Computed values

formula  space group  theory  result  lab value
Zr5InPb3  P63/mcm  r2SCAN  ρ 9.59 g/cm³; E_compound − E_competing phases -17 meV/atom; cohesive energy 4.78 eV per atom; density of states at the Fermi energy 0.58 per eV per atom  -
Sc3Bi2Se  P-3m1  r2SCAN  ρ 7.07 g/cm³; E_compound − E_competing phases 45 meV/atom; cohesive energy 4.33 eV per atom; density of states at the Fermi energy 0.35 per eV per atom  -
AuIrSe4  P2/m, No. 10  r2SCAN  ρ 8.82 g/cm³; E_compound − E_competing phases -41 meV/atom; cohesive energy 3.74 eV per atom  -
SrSCl  C2/m  r2SCAN+U  ρ 1.93 g/cm³  -
Nb5W3  Im-3m, No. 229  r2SCAN  ρ 12.35 g/cm³; E_compound − E_competing phases 25 meV/atom; cohesive energy 7.03 eV per atom; density of states at the Fermi energy 0.94 per eV per atom  -
Sr(N3)2  Fddd, No. 70  r2SCAN+rVV10  ρ 2.80 g/cm³; E_compound − E_competing phases 52 meV/atom; cohesive energy 4.68 eV per atom  density 2.73 g/cm³
Si2Se  Cmcm  r2SCAN+D4  ρ 3.27 g/cm³; E_compound − E_competing phases 53 meV/atom  -
HfMoRe2  Fm-3m, No. 225  r2SCAN  ρ 16.64 g/cm³; E_compound − E_competing phases 108 meV/atom; cohesive energy 6.94 eV per atom; density of states at the Fermi energy 0.27 per eV per atom  -
NbSbO5  C2/c  r2SCAN  ρ 5.72 g/cm³; E_compound − E_competing phases 23 meV/atom; cohesive energy 5.47 eV per atom  -
Mg2Ga2TeS4  P-3m1  r2SCAN+rVV10  ρ 3.74 g/cm³; E_compound − E_competing phases 124 meV/atom; cohesive energy 3.74 eV per atom; density of states at the Fermi energy 0.09 per eV per atom  -
Ag2CdSiSe3S  P1, No. 1  r2SCAN  ρ 5.25 g/cm³; E_compound − E_competing phases 22 meV/atom; cohesive energy 3.23 eV per atom  -
Mg3Rh3Sn  R-3m, No. 166  r2SCAN  ρ 6.98 g/cm³; E_compound − E_competing phases 7 meV/atom; cohesive energy 4.10 eV per atom; density of states at the Fermi energy 0.15 per eV per atom  -
Ba2ScAs2  Ibam, No. 72  r2SCAN  ρ 4.77 g/cm³; E_compound − E_competing phases 30 meV/atom; cohesive energy 4.08 eV per atom; density of states at the Fermi energy 0.40 per eV per atom  -
Ga2TeS2  I41md, No. 109  r2SCAN  ρ 4.22 g/cm³; E_compound − E_competing phases -22 meV/atom; cohesive energy 3.47 eV per atom  -
Pr2SiO4(CN2)  P-1, No. 2  r2SCAN  ρ 5.04 g/cm³; E_compound − E_competing phases -27 meV/atom  -
K2RuCl6  C2/m, No. 12  r2SCAN  ρ 2.77 g/cm³; E_compound − E_competing phases -67 meV/atom; cohesive energy 3.24 eV per atom  K2RuCl6 (Fm-3m): density 2.782 g/cm³
LaScZn4  P6/mmm  r2SCAN  ρ 6.11 g/cm³; E_compound − E_competing phases -14 meV/atom; density of states at the Fermi energy 0.62 per eV per atom  -
HfCu  P4/nmm, No. 129  rev-vdW-DF2  ρ 12.06 g/cm³; E_compound − E_competing phases 9 meV/atom; density of states at the Fermi energy 0.55 per eV per atom  -
LaCuTeS  P21/c  r2SCAN  ρ 6.33 g/cm³; E_compound − E_competing phases -10 meV/atom; cohesive energy 4.77 eV per atom  -
Lu2TeO6  P42/mnm  r2SCAN  ρ 8.12 g/cm³; E_compound − E_competing phases 46 meV/atom; cohesive energy 5.81 eV per atom  -
CaSmMgNbO6  Pc, No. 7  r2SCAN  ρ 5.59 g/cm³; E_compound − E_competing phases -6 meV/atom  -
La5SbTe4  R-3m, No. 166  r2SCAN+rVV10  ρ 6.49 g/cm³; E_compound − E_competing phases 5 meV/atom; cohesive energy 5.19 eV per atom; density of states at the Fermi energy 0.62 per eV per atom  -
CuSn2As3  Cc, No. 9  PBEsol  ρ 5.76 g/cm³; E_compound − E_competing phases 28 meV/atom; density of states at the Fermi energy 0.06 per eV per atom  -
TlAg6F12  R-3, No. 148  r2SCAN  ρ 6.24 g/cm³; E_compound − E_competing phases 18 meV/atom; cohesive energy 2.99 eV per atom  -
Ba3Pt2Zn2As4  C2/m, No. 12  r2SCAN  ρ 7.61 g/cm³; E_compound − E_competing phases 107 meV/atom; cohesive energy 3.80 eV per atom; density of states at the Fermi energy 0.21 per eV per atom  -
InGeTe3  P-31m  r2SCAN+rVV10  ρ 5.90 g/cm³; E_compound − E_competing phases -24 meV/atom; cohesive energy 3.09 eV per atom  -
Ba2PtZn  Amm2  r2SCAN  ρ 6.74 g/cm³; E_compound − E_competing phases 43 meV/atom; cohesive energy 3.38 eV per atom; density of states at the Fermi energy 0.67 per eV per atom  -
perovskite GdInO3  -  r2SCAN  ρ 8.06 g/cm³; E_compound − E_competing phases 26 meV/atom; cohesive energy 5.74 eV per atom  -
Ta3SiN  Cmcm  r2SCAN  ρ 14.01 g/cm³; E_compound − E_competing phases 84 meV/atom; cohesive energy 7.46 eV per atom; density of states at the Fermi energy 0.33 per eV per atom  -
LiPdTl4  I4/mcm, No. 140  r2SCAN  ρ 10.96 g/cm³; E_compound − E_competing phases 2 meV/atom; cohesive energy 2.51 eV per atom; density of states at the Fermi energy 0.35 per eV per atom  -
Sr2IrO5  Pnma, No. 62  r2SCAN  ρ 6.87 g/cm³; E_compound − E_competing phases 2 meV/atom; cohesive energy 5.18 eV per atom  -
K2Au7Cd12  P-6  r2SCAN  ρ 9.76 g/cm³; E_compound − E_competing phases 9 meV/atom; cohesive energy 2.07 eV per atom; density of states at the Fermi energy 0.40 per eV per atom  -